{"compound": "Mg8HfPd40Sb7", "space_group": "I4/mmm", "method": "r²SCAN", "calculated density [g/cm3]": 9.64, "energy above the lowest-energy combination of other phases [meV/atom]": 36, "E_coh [eV atom⁻¹]": 4.11, "DOS(E_F) [per eV per atom]": 0.25}
{"compound": "ScRh36Sn23", "space_group": "R3", "method": "r²SCAN", "calculated density [g/cm3]": 10.09, "energy above the lowest-energy combination of other phases [meV/atom]": 88, "E_coh [eV atom⁻¹]": 4.94, "DOS(E_F) [per eV per atom]": 0.30}
{"compound": "Zr3Si", "space_group": "P42/n", "method": "r²SCAN", "calculated density [g/cm3]": 6.06, "energy above the lowest-energy combination of other phases [meV/atom]": 24, "E_coh [eV atom⁻¹]": 6.03, "DOS(E_F) [per eV per atom]": 1.02}
{"compound": "Ni3Si4", "space_group": "R-3m", "method": "r²SCAN", "calculated density [g/cm3]": 5.36, "energy above the lowest-energy combination of other phases [meV/atom]": 48, "E_coh [eV atom⁻¹]": 5.04, "DOS(E_F) [per eV per atom]": 0.30}
{"compound": "NaHf5N6", "space_group": "C2/m", "method": "r²SCAN", "calculated density [g/cm3]": 11.91, "energy above the lowest-energy combination of other phases [meV/atom]": 8, "E_coh [eV atom⁻¹]": 6.92, "DOS(E_F) [per eV per atom]": 0.22}
{"compound": "Co32B31Cl", "space_group": "Pm", "system": "no spin", "method": "r²SCAN", "calculated density [g/cm3]": 7.59, "E_coh [eV atom⁻¹]": 5.56, "DOS(E_F) [per eV per atom]": 0.249}
{"compound": "La2MgGeO6", "space_group": "R-3", "method": "r²SCAN", "calculated density [g/cm3]": 6.66, "energy above the lowest-energy combination of other phases [meV/atom]": -26, "E_coh [eV atom⁻¹]": 6.15}
{"compound": "Cu8Ge", "space_group": "I4/mmm", "method": "r²SCAN", "calculated density [g/cm3]": 9.06, "energy above the lowest-energy combination of other phases [meV/atom]": 10, "E_coh [eV atom⁻¹]": 3.88, "DOS(E_F) [per eV per atom]": 0.28}
{"compound": "V5Te4", "space_group": "C2/m", "system": "no spin", "method": "r²SCAN+rVV10", "calculated density [g/cm3]": 6.94, "E_coh [eV atom⁻¹]": 4.26, "DOS(E_F) [per eV per atom]": 0.939}
{"compound": "RbScSe2", "space_group": "R-3m", "method": "r²SCAN+rVV10", "calculated density [g/cm3]": 4.42, "energy above the lowest-energy combination of other phases [meV/atom]": -64, "E_coh [eV atom⁻¹]": 4.48}
{"compound": "Sr24Hf3VO32", "space_group": "P4/mmm", "method": "HSEsol", "calculated density [g/cm3]": 5.32, "energy above the lowest-energy combination of other phases [meV/atom]": 35}
{"compound": "CdIn4Sb4Se", "space_group": "R3m", "method": "r²SCAN", "calculated density [g/cm3]": 5.54, "energy above the lowest-energy combination of other phases [meV/atom]": 19, "E_coh [eV atom⁻¹]": 2.66}
{"compound": "Ba2Zn(PO4)2", "space_group": "C2/m", "method": "r²SCAN", "calculated density [g/cm3]": 4.18, "energy above the lowest-energy combination of other phases [meV/atom]": 36, "E_coh [eV atom⁻¹]": 5.47}
{"compound": "Mn2Fe(PO4)3", "space_group": "Pm", "method": "r²SCAN+U", "calculated density [g/cm3]": 3.64, "energy above the lowest-energy combination of other phases [meV/atom]": 13}
{"compound": "Ag2C6H3O4SBr·H2O", "space_group": "P21/c", "method": "r²SCAN+rVV10", "calculated density [g/cm3]": 3.40, "energy above the lowest-energy combination of other phases [meV/atom]": 287, "E_coh [eV atom⁻¹]": 4.58}
{"compound": "Sr24TaNb15O64", "space_group": "R3m", "method": "r²SCAN", "calculated density [g/cm3]": 4.79, "energy above the lowest-energy combination of other phases [meV/atom]": 65, "E_coh [eV atom⁻¹]": 6.31}
{"compound": "W5MnB18", "space_group": "P3m1", "method": "r²SCAN", "calculated density [g/cm3]": 8.97, "energy above the lowest-energy combination of other phases [meV/atom]": 56, "E_coh [eV atom⁻¹]": 6.69, "DOS(E_F) [per eV per atom]": 0.15}
{"compound": "Lu3AlO6", "space_group": "R-3", "method": "r²SCAN+rVV10", "calculated density [g/cm3]": 8.71, "energy above the lowest-energy combination of other phases [meV/atom]": 39, "E_coh [eV atom⁻¹]": 7.18}
{"compound": "NaFe47Ge16", "space_group": "I4/mmm", "method": "r²SCAN", "calculated density [g/cm3]": 7.97, "energy above the lowest-energy combination of other phases [meV/atom]": 42, "E_coh [eV atom⁻¹]": 4.45, "DOS(E_F) [per eV per atom]": 0.39}
{"compound": "HfCoAl2", "space_group": "Cmcm", "method": "DFT-LDA", "calculated density [g/cm3]": 8.24, "energy above the lowest-energy combination of other phases [meV/atom]": 10, "DOS(E_F) [per eV per atom]": 0.50}
{"compound": "Sc2IrGa8", "space_group": "P4/mmm", "method": "r²SCAN", "calculated density [g/cm3]": 7.47, "energy above the lowest-energy combination of other phases [meV/atom]": 1, "E_coh [eV atom⁻¹]": 3.97, "DOS(E_F) [per eV per atom]": 0.33}
{"compound": "CuAlTeS", "space_group": "I212121", "method": "r²SCAN+rVV10", "calculated density [g/cm3]": 4.65, "energy above the lowest-energy combination of other phases [meV/atom]": 70, "E_coh [eV atom⁻¹]": 3.98}
{"compound": "ScV6Ge6", "space_group": "P6/mmm", "method": "r²SCAN", "calculated density [g/cm3]": 6.70, "energy above the lowest-energy combination of other phases [meV/atom]": 3, "E_coh [eV atom⁻¹]": 4.72, "DOS(E_F) [per eV per atom]": 0.23}
{"compound": "Mn3Al9Ge", "space_group": "P63/mmc", "method": "r²SCAN", "calculated density [g/cm3]": 4.18, "energy above the lowest-energy combination of other phases [meV/atom]": 33, "E_coh [eV atom⁻¹]": 3.70, "DOS(E_F) [per eV per atom]": 0.50}